Calculated properties

formula; space group; theory; remark; formation energy [eV per atom]
Al2FeIr2PdTi2; No. 115; r2SCAN; -; -0.86
Al2CaSb; No. 123; PBEsol; -; -0.27
Mg2Al; C2/c; PET-OMAD-S (machine-learned potential); -; 0.04
F6GaTl; No. 148; TM; doubtful: it includes the strain energy of another functional's geometry; -2.29